KCaCO3F (P-6m2), (11-20) slab, 12.7 Å film
functional: PBE+D3
ionization potential: 5.8 eV

PtPdSi2 (Pmc21), (010) slab, 6.1 Å film
functional: PBEsol
work function: 5.0 eV

Na2MnCl4 (Pbam), (010) slab, 17.6 Å film
functional: PBEsol
mean distance to the nearest neighbour: 2.555 Å
distance between the film's outermost nuclei: 16.29 Å
shortest distance between two atoms: 2.410 Å

NbMo3As4 (Pm), neutral missing Mo atom (v(Mo)) (site 1 of 3), under -1% of biaxial strain in the (001) plane (on the ordered crystal's own axes), 32-atom cell, from the pure elements
functional: SevenNet-0 (machine-learned potential)
formation energy: 0.5 eV

fcc Ir (Fm-3m), neutral lattice vacancy (v(Ir)), 27-atom cell, from the pure elements
functional: SevenNet-0 (machine-learned potential)
formation energy: 1.4 eV
measured: Ir (Fm-3m): vacancy formation energy 1.97 eV

Sn2PbGe8Si3 (Cm)
functional: PBE
volume: 26 Å³/atom

In2PAs (P3m1), (11-20) slab, 6.3 Å film
functional: HSE06@PBE
ionization potential: 5.7 eV

rhombohedral BiAlO3 (R3c)
functional: revPBE
electron effective mass: 0.42 m_e

fluorite-type PtAl2 (Fm-3m), Pb substituting for Al, 1 in 16
functional: PBEsol
remark: doubtful: it includes the strain energy of another functional's geometry
substitution energy: 1.7 eV

RuIr (R-3m)
functional: revPBE
density of states within about 0.2 eV of the Fermi level: 0.934 states/eV per atom
mean Fermi velocity: 6.783 10⁵ m/s

Ta2Nb4CN2 (C2)
functional: PET-OMat-S (machine-learned potential)
volume: 14 Å³/atom

CdHgTe2 (P3m1), (11-20) slab, 4.6 Å film
functional: AM05
electron affinity: 3.0 eV

HfO2, (001) film, about 8 Å thick
functional: PBEsol
ionization potential: 5.2 eV

ScAuSi (P-6m2), (11-20) surface, 8.4 Å film
functional: PBEsol
work function: 4.4 eV

RuAl2 (I4/mmm), (110) surface, 17.7 Å film
functional: PET-MAD-S 1.6 (machine-learned potential)
surface energy: 1.9 J/m2

Hf2TiN3 (Immm)
functional: rev-vdW-DF2
remark: doubtful: it includes the strain energy of another functional's geometry
formation energy: -2.0 eV/atom

ZnGeN2 (P3m1)
functional: PBEsol
lattice constant a: 3.169 Å
lattice constant c: 5.286 Å

W2RuIrO8 (Cmm2), neutral missing O atom (v(O)) (site 1 of 4), 24-atom cell, from the pure elements
functional: r2SCAN+rVV10
remark: doubtful: it includes the strain energy of another functional's geometry
formation energy: 3.8 eV

Bi2Sb2STeSe4 (Pm), atomically thin sheet, 2 layers
functional: r2SCAN+rVV10
remark: doubtful
ionization potential: 5.8 eV

BaS (P63/mmc)
functional: WC
remark: doubtful: it includes the strain energy of another functional's geometry
formation energy: -2.2 eV/atom
measured: BaS (Fm-3m): formation enthalpy -465 kJ/mol (293 K)

YSeH (P-6m2), (11-20) surface, 3.8 Å film
functional: PBEsol
ionization potential: 5.6 eV

clinopyroxene MgGeO3 (C2/c), (001) surface, 5.1 Å film
functional: vdW-DF2
ionization potential: 6.8 eV

Ge3C (P63mc), neutral Cu interstitial, 32-atom cell
functional: PBEsol
largest shift of a host atom: 0.483 Å

TaNb2WC2 (P3m1), neutral Ta vacancy, 24-atom cell, from the pure elements
functional: PBE
formation energy: 4.8 eV